Calculated properties

DFT (r2SCAN) gives Ru3Ag (P4/mmm) a calculated energy band gap of 0.0 eV.
DFT (PBEsol) predicts that HfNbC2 (P4/nmm) (2 + 2 superlattice) has a calculated energy band gap of 0.0 eV.